harmonic transition-state theory on rev-vdW-DF2 run on CHNH* → HCN* + H* on Al/Co-terminated CoAl(110) (remark: this method missed its lab check on barriers) finished: log10 of the forward rate coefficient in s⁻¹ at 200 °C = 1.2, log10 of the forward rate coefficient in s⁻¹ at 300 °C = 3.3, log10 of the forward rate coefficient in s⁻¹ at 400 °C = 4.8, common logarithm of the rate constant of the back reaction in s⁻¹ per site, at 300 °C and unit coverages = -2.2
r²SCAN run on (Zn, Nb)-codoped w-GaN with Zn on 16.7% and Nb on 8.33% of cation sites, stress-free, Ga36Zn8Nb4N48 SQS supercell, one configuration, monodomain (remark: not checked against measurements) finished: piezoelectric constant e33 = 0.84 C/m2, piezoelectric constant e31 = -0.33 C/m2, piezoelectric constant e15 = -0.22 C/m2, substrate-clamped piezoelectric coefficient (e31,f) = -0.58 C/m2
transition-state theory on HSE06-D3(BJ)//r2SCAN+rVV10 run on amorphous SiO2 with 4.1 OH per nm², reaction O-H* + HfCl4 → O-HfCl3* + HCl at a full inhibitor layer of (3-aminopropyl)triethoxysilane (bound by APTES + H* → SiC7H18NO2* + C2H6O; 1.4 per nm²), 1.45 nm² cell, gas at 10 Pa (remark: not checked against measurements; from a constrained structure, not a true saddle; one patch of a glass that a learned potential made; the products lie above the transition state; the slab has a lower form; with estimated vibrations) finished: Arrhenius activation energy of the reaction from the adsorbed state at 250 °C = 0.05 eV, log10 of the first-order rate constant for reaction of the adsorbed species, in s⁻¹, at 250 °C = 12.6, log10 of the probability of reaction per gas-surface collision at 250 °C = 0.0
r2SCAN+rVV10 run on α-AlF3(01-12) with one added AlF3 unit, reaction Al* + 3 F* + 3 SiH4(g) → AlH3(g) + 3 SiH3F(g) at the added Al atom (originally bonded to 5 F), 1.92 nm² cell (remark: this method missed its lab check on which materials etch) finished: energy of the overall reaction per atom removed = 5.39 eV
r²SCAN run on a-InGaZnO (In:Ga:Zn = 4:1:1), In atom (bonded to 6 O at 2.07 to 2.50 Å), quenched, defect-free, sample ID 2 (remark: such values missed their lab check, which had only other elements; a learned potential made the glass) finished: ¹¹⁵In quadrupolar coupling constant C_Q = 183 MHz, η (EFG) = 0.67
r²SCAN run on O at the Cu(111)/3C-SiC(111) coincidence interface with Si-terminated SiC, most stable solute position, Γ = 1/0.72 atoms/nm², 13:9 interface supercell, twisted by 13.9°, SiC lattice strained -1.4% and -1.4% (remark: an idealized interface, with no sites tried inside the SiC) finished: shortest O-Si distance from the solute = 1.64 Å, shortest O-Cu distance from the solute = 1.92 Å, atoms-in-molecules (AIM) charge of the O solute atom = -1.44 e, on-site moment of the O solute by Hirshfeld population analysis = 0.00 μB, volume of the Voronoi polyhedron around the O solute = 9.4 Å³
LDA on r2SCAN+rVV10 geometries run on Gd(Zr) substitutional point defect at the 180° domain wall with (010) wall plane in FE orthorhombic Pca2_1 ZrO2, opposite tetragonal-mode signs in the two domains, no polar-layer offset (locally Pbca), q = -1, defect at nonpolar parent coordinates (0, 0, 0), 54 Å² of DW per defect, DW motion with O crossing the cation plane (remark: not checked against measurements) finished: pristine-wall migration barrier for the same area of wall = 0.690 eV
ωB97M(2)//PBE0-D3(BJ) run on gas-phase reaction TaF5(PH3) → TaF5 + PH3 (remark: not checked against measurements) finished: bond strength as the dissociation enthalpy at T = 298 K = 59.7 kJ/mol
r²SCAN run on Ga2O3 (amorphous), O atom (bonded to 3 Ga; 3.92 Å from the defect) at interstitial H (charge -1; as H on metal; nearest metals Ga at 1.6 Å, Ga at 1.7 Å, Ga at 2.5 Å, Ga at 2.6 Å and Ga at 3.2 Å) (remark: such values missed their lab check; a learned potential made the glass; usually not the lowest form at this charge) finished: C_Q (e²qQ/h) of ¹⁷O = 5.71 MHz, η (EFG) = 0.14
r²SCAN run on F on O's site in amorphous Ga-Zn oxide (Ga:Zn = 1:5), at an O site originally bonded to Zn at 1.93 Å, Zn at 1.95 Å, Zn at 1.95 Å, Zn at 2.02 Å, Fermi level at the conduction band minimum, against ½F2 and ½O2 (remark: a learned potential made the glass; not checked against measurements; one site in one model) finished: defect formation energy E^f[X^q] for q = +1 = -0.30 eV
PBEsol on r2SCAN geometries run on W (Im-3m), vacancy-assisted molybdenum migration, W-site substitutional–vacancy pair, vacancy also on the W site (remark: not checked against measurements) finished: migration barrier in all three dimensions = 1.74 eV, peak energy of the highest impurity–vacancy exchange step, measured from the most strongly bound impurity–vacancy pair = 1.56 eV, solute–vacancy binding energy (positive = attractive) = 0.02 eV
r²SCAN run on wz-Al0.67Sc0.33N with a cation-site Lu concentration of 16.7%, zero stress, one Al24Sc16Lu8N48 SQS supercell, coherent switching path through the planar layered-hexagonal structure (remark: not checked against measurements) finished: ferroelectric switching barrier = 74.5 meV per formula unit, total energy change on polarization reversal with the dopant configuration frozen = -0.2 meV per formula unit, spontaneous polarisation along c, taken as half the switched charge = 91.8 μC cm⁻²
r2SCAN + Boltzmann transport run on bare, flat fcc Rh(110) surface, smallest surface unit cell (remark: this method missed its lab check) finished: 1 − p, with p the Fuchs specularity parameter (0 for specular reflection) = 0.519, surface-scattering contribution to the resistivity–thickness product per surface, thick-film limit, averaged over current directions = 3.10 μΩ cm nm, (ρ_film − ρ0)·t/2 for a thick film with two identical surfaces, j ∥ [1-10] = 2.33 μΩ cm nm, (ρ_film − ρ0)·t/2 for a thick film with two identical surfaces, j ∥ [001] = 3.86 μΩ cm nm, non-specularity 1 − p of electron scattering, unrelaxed geometry (0 if specular) = 0.583, (ρ_film − ρ0)·t/2 for a thick film with two identical, totally diffuse surfaces = 5.97 μΩ cm nm
HSE06 on r2SCAN geometries run on a-InGaZnO (In:Ga:Zn = 3:1:2), Ga atom (neighbours O at 1.80, 1.87 and 1.88 Å; H at 1.67 Å; nearest metal Zn at 3.04 Å; 1.67 Å from the defect) at an O vacancy holding one H (charge 0; as H on metal; the missing O was bonded to 3 In and 1 Ga; nearest metals In at 2.0 Å, Ga at 2.1 Å, In at 2.2 Å, In at 2.3 Å and Zn at 3.2 Å) (remark: not checked against measurements; a learned potential made the glass; it may ionize in a larger cell; this method's Ga and In couplings were 30 to 70% too small in two measured radicals; the isotropic part lacks core polarization; this form is never the stable one in HSE06) finished: ⁶⁹Ga Fermi-contact hyperfine constant = 201 MHz, principal ⁶⁹Ga hyperfine coupling constant of smallest magnitude = 184 MHz, intermediate-magnitude ⁶⁹Ga A-tensor principal component = 185 MHz, ⁶⁹Ga hyperfine principal value (largest in magnitude) = 234 MHz
r²SCAN run on amorphous In-Ga-Zn oxide (In:Ga:Zn = 4:2:3), 11 O atoms (those within 4 Å of the defect) at interstitial H (charge -1; as H on metal; nearest metals Zn at 1.6 Å, In at 2.1 Å, In at 2.9 Å, In at 3.0 Å and In at 3.1 Å) (remark: not checked against measurements; a learned potential made the glass; usually not the lowest form at this charge; without the cell's charged background, about 0.2 eV higher per unit of positive charge) finished: average defect-induced change in the initial-state O 1s binding energy of the same atoms = -0.16 eV
r2SCAN+rVV10 run on Si2H6 on monoclinic HfO2(001) after fluorination to 7.6 bridging F per square nanometre, undissociated, 0.95 molecules/nm² (remark: one of several forms of this termination; the surface is metastable, as it has a lower form) finished: deformation energy of the surface = 0.05 eV, E(adsorbate in adsorbed geometry) − E(relaxed free adsorbate) = 0.07 eV, interaction energy between the distorted adsorbate and distorted surface = -0.72 eV, Ec^nl contribution to E_ads = -0.28 eV